| Formula | Space group | Case | Method | Remark | Result |
|---|---|---|---|---|---|
| Ta(CH3NCH2) adsorbed on Al-terminated Al3Ta(110) | - | - | optB88-vdW//rev-vdW-DF2 | the same calculation in rev-vdW-DF2 missed its lab check | formation energy (against Ta(s), CH4(g), NH3(g) and H2(g)) 2.53 eV |
| amorphous TiO₂ surface with an OH density of 4.1 nm⁻² | - | reaction O-H* + SiMe2(NMe2)2 → O-SiMe2(NMe2)* + HNMe2 (SiMe2(NMe2)2 = bis(dimethylamino)dimethylsilane), surface cell area 1.46 nm², p = 10 Pa | transition-state theory on rev-vdW-DF2//r2SCAN+rVV10 | this method missed its lab check on sticking probabilities; one patch of a glass that a learned potential made; the saddle may be that of another motion | Arrhenius activation energy of the reaction from the adsorbed state (250 °C) 0.40 eV; log10 of the rate constant of the reaction from the adsorbed state in s⁻¹ (250 °C) 7.6; log10 of the reverse rate constant in s⁻¹ (250 °C) -0.8; log10 of the reaction probability per collision (250 °C) -3.6 |
| rhodium aluminide | Pm-3m, No. 221 | freestanding 0.49-nm-diameter nanowire oriented along the [110] direction, 6 atoms per unit cell, composition Al₃Rh₃ | PBEsol on rescaled r2SCAN geometries | - | calculated band gap 0.15 eV |
| dissociation of adsorbed ScHI₂ into adsorbed ScI₂ and H on the Al/Sc-terminated Al₃Sc(111) surface | - | - | optB88-vdW//rev-vdW-DF2 | the same calculation in rev-vdW-DF2 missed its lab check | activation barrier from the adsorbed reactant 0.20 eV |
| pristine Ru(0001) | - | F atom (in F3S; bonded to S; F-S 1.63 Å; one of 2 alike) of reacted SF4 (split into F3S (on Ru) and F (on Ru)), adsorbate coverage of 0.99 per nm² | r2SCAN ΔSCF on r2SCAN+rVV10 geometries | not checked against measurements; other products may be lower | core-level F 1s binding-energy shift (relative to F bonded to S in gaseous SF4, the mean over its unlike such atoms, after adding the adsorbate-free surface's work function) -4.16 eV; initial-state part of the F 1s shift (relative to F bonded to S in gaseous SF4, the mean over its unlike such atoms, after adding the adsorbate-free surface's work function) -0.64 eV; final-state (screening) part of the F 1s shift (relative to F bonded to S in gaseous SF4, the mean over its unlike such atoms, after adding the adsorbate-free surface's work function) -3.52 eV |
| slab model of the monoclinic ZrO₂ (-101) surface (P21/c, free-standing, 8 cation layers) | - | 4 H₂O(ads) per side per cell, cell area 35 Å² | PBEsol on r2SCAN+rVV10 geometries | not checked against measurements; some molecules are loosely bound and turn easily; sensitive to the arrangement of H | magnitude of the difference between its faces' vacuum levels 0.00 eV |
| MoO(C₆H₆) on the (111) surface of molybdenum | - | - | rev-vdW-DF2 | - | shortest bond from adsorbate Mo to surface Mo 2.60 Å; shortest bond from adsorbate C to surface Mo 2.22 Å; shortest bond from adsorbate H to surface Mo 2.08 Å; shortest bond from adsorbate O to surface Mo 1.89 Å; longest Mo-C bond length within the adsorbate 2.48 Å; longest C-C bond length within the adsorbate 1.46 Å |
| interstitial oxygen near the Si₄O₅N₂/Si(001) heterointerface | - | 0.8 Å into the Si from interface 2, bonded to 2 Si at charge 0 | r²SCAN | one site in one model; shallow levels aren't counted | stable charge across the gap of Si 0.00 e |